First-principles data

| Compound | Space group | Case | Theory | Result |
|---|---|---|---|---|
| Sc4CoCu3 | P4/mmm | - | r2SCAN+rVV10 | density of states N(E) averaged over approximately EF ± 0.2 eV 0.638 states/eV per atom; near-EF spin polarization 7.93 %; highest spin moment of any atom 1.301 Bohr magnetons |
| Mg2RuIn | No. 194 | - | LAK | density of states N(E) averaged over approximately EF ± 0.2 eV 0.490 states/eV per atom |
| ScCo2Ga2 | No. 139 | - | DFT-PBEsol | density of states N(E) averaged over approximately EF ± 0.2 eV 0.854 states/eV per atom |
| Pt5Cu | Amm2 | - | HLE17 | density of states N(E) averaged over approximately EF ± 0.2 eV 1.445 states/eV per atom |
| Fe4PtPd3 | C2/m | - | DFT-PBEsol | density of states N(E) averaged over approximately EF ± 0.2 eV 0.650 states/eV per atom; near-EF spin polarization -49.94 %; highest spin moment of any atom 2.891 Bohr magnetons |
| Sc6MnAs2 | P-62m | - | DFT (r2SCAN) | density of states N(E) averaged over approximately EF ± 0.2 eV 0.662 states/eV per atom |
| B2 Mo0.5W0.5 | - | - | GW (G0W0@PBEsol) | density of states N(E) averaged over approximately EF ± 0.2 eV 0.530 states/eV per atom; average Fermi velocity 6.534 10⁵ m/s |
| Co3PtCu2 | No. 38 | on the lattice of Co3NiCu2 | DFT-PBEsol | density of states N(E) averaged over approximately EF ± 0.2 eV 1.014 states/eV per atom; near-EF spin polarization -62.35 %; highest spin moment of any atom 1.664 Bohr magnetons |